Calculated properties

Calculations on Mg diffusion along the coincidence interface of Mo(001) with TiN(001) (matched at 8:9 surface cells, rotated by 45°, TiN strained by -0.7% and -0.7%) with RPBE (remark: the same calculation in r2SCAN missed its lab check; an idealized interface) yield an energy of the substitutional Mg above the most stable state of Mg there of 0.00 eV, an energy of the pair of substitutional Mg and a vacancy on Mo sites above the most stable state of Mg there of 0.38 eV and an energy of the Mg interstitial or interstitialcy above the most stable state of Mg there of 1.65 eV.